Simulation summary

Formula	Symmetry	Theory	Calculated min. direct gap [eV]	Calculated band gap with SOC [eV]
AgHF$_{2}$	I4/mcm	DFT-HSE06	3.64	3.34